DFT results

Q: What does GGA-PBEsol give for the orthorhombic Ba3Cu2O5 (010) surface [Immm] (6.1 Å thick film)?
A: The ionization energy is 3.31 eV.